Computed values

With r2SCAN + Landauer transport, we obtain for W at the Σ3 (112)[1-10] symmetric tilt grain boundary in fcc Cu (substituting for Cu, 6.39 solute atoms per nm²) (remark: this method missed its lab check on pure metals' clean boundaries; may not be converged) a ΔγGB (specific resistance change from the clean GB) of 0.887 fΩ m², a Sharvin-corrected specific resistance of 0.992 fΩ m², an average reflection probability R of 52.8 % and a G/A (Landauer) of 0.5321 ×10¹⁵ S/m².